Simulation summary

Zr2SBr2(0001) (P63/mmc, hexagonal) / r2SCAN+D4 / surface energy 0.11 J m-2